Simulation summary

1. MgNb2O6 (space group P21/c): DFT-r2SCAN energy relative to the Pbcn structure 80.73 meV/atom